Calculated properties

DFT (PBEsol) predicts that rhombohedral KClF6 (#148) has a mean electronic relative permittivity of 2.446, a long-wavelength refractive index (mean over directions) of 1.564 and a birefringence (extraordinary less ordinary index) of 0.040.